First-principles data

DFT-r2SCAN run on orthorhombic MgCd₃S₂Se₂ (space group #42) finished: me* = 0.17 m₀
DFT (LDA) run on LiLuS2 (space group R-3m), -4.5% biaxial strain in the (0001) plane finished: me* = 0.35 m₀
MVS run on tetragonal SrIn₂S₄ (space group #97) finished: me* = 0.32 m₀
LDA (VWN) run on trigonal SrMg₂Te₃ (space group #164) finished: me* = 0.26 m₀
DFT-HSE06 run on monoclinic Na₄Y₂ScInTe₈ (space group #12) (remark: doubtful: the gap is so narrow that the bands may be inverted) finished: me* = 0.13 m₀
DFT (LDA) run on monoclinic C₆H₄INO (space group #4) finished: me* = 2.59 m₀
DFT-HSE06 run on hexagonal GeSnSeTe (space group #186) finished: me* = 0.30 m₀
DFT-r2SCAN run on tetragonal YSc₂In₂N₅ (space group #139) finished: me* = 0.38 m₀
r²SCAN-L run on PbH3Br (space group Cmc21) finished: me* = 0.42 m₀
WC run on trigonal Cd₃Zn₃SSe₅ (space group #156) finished: me* = 0.07 m₀
DFT-HSE06 run on cubic BaSrHf₂O₆ (space group #225) finished: me* = 0.46 m₀
rev-vdW-DF2 run on Kr (space group P63/mmc), at 2 GPa finished: me* = 0.39 m₀ [observed: Kr (solid, Fm-3m) at ambient pressure: electron mass = 0.5 m_e (from Wannier series of methyl iodide impurity, impurity absorption spectra)]
rev-vdW-DF2 run on monoclinic Mg₂Ta₂O₇ (space group #12), ε_[100] = -1.5%, uniaxial finished: me* = 1.78 m₀
AM05 run on zircon-type LuVO₄ (space group #141) finished: me* = 1.05 m₀
DFT-r2SCAN run on monoclinic AgGaSe₂O₈ (space group #12), ε_[001] = +1.2%, uniaxial finished: me* = 0.42 m₀
DFT-HSE06 run on orthorhombic RbAu₂PSe₄ (space group #23) (remark: doubtful) finished: me* = 0.67 m₀
r²SCAN+rVV10 run on PbAt2 (space group P63mc) finished: me* = 0.22 m₀
DFT-PBEsol run on orthorhombic MgGeS₃ (space group #62) finished: me* = 0.41 m₀
DFT-PBEsol run on Zn2In3AlO8 (space group R-3m) finished: me* = 0.21 m₀
GLLB-SC run on rhombohedral ordered Al₀.₅Ga₁.₅O₃ (space group #146) finished: me* = 0.32 m₀
GFN1-xTB (tight binding) run on anatase TiO2 (space group I41/amd) (remark: doubtful) finished: me* = 1.04 m₀ [observed: electron mass = 1 m_e (anatase, approximate)]
rev-vdW-DF2 run on S (space group Cmcm), at 6 GPa finished: me* = 0.43 m₀
DFT-HSE06 run on K2TeAt6 (space group I4/m) finished: me* = 0.43 m₀
rVV10 run on triclinic C₁₁H₁₅CuCl₂N₂O₂ (space group #1), pressure: 4 GPa (remark: doubtful: the cell isn't fully relaxed) finished: me* = 3.37 m₀
TASK run on monoclinic KTlO (space group #12), uniaxial ε_[010] = -3.6%, ε⊥ = 0 finished: me* = 0.51 m₀
DFT-HSE06 run on monoclinic Al₂SSe₂ (space group #9), ε_[001] = +0.5%, uniaxial finished: me* = 0.26 m₀
DFT-r2SCAN run on CsCl-type CsBr, (110) in-plane biaxial strain of -1.6% finished: me* = 0.32 m₀
mBJ run on Zr3TiO8 (space group I-42m), -0.8% biaxial strain in the (001) plane finished: me* = 3.27 m₀
r²SCAN+D3(BJ) run on GeIBr2 (space group C2/m), at 2 GPa finished: me* = 0.72 m₀
DFT (LDA) run on monoclinic Hg₃Bi₂S₂Cl₈ (space group #12), (100) in-plane biaxial strain of -0.8% (remark: doubtful) finished: me* = 1.63 m₀
rMGGAC run on trigonal AlAsSiS (space group #156), (0001) in-plane biaxial strain of -0.5% finished: me* = 0.60 m₀
DFT-r2SCAN run on orthorhombic N₃Cl (space group #36), pressure: 2 GPa finished: me* = 1.37 m₀